DFT results

compound & space group & system & method & cubic forces at classical thermal displacements percent of harmonic & four phonon percent of heat carrying phonons scattering & tunnelling percent of conductivity \\
\hline
Cu$_2$InGaS$_4$ & I-42m & at T = 600 K & r2SCAN & 30 & 27 & 5 \\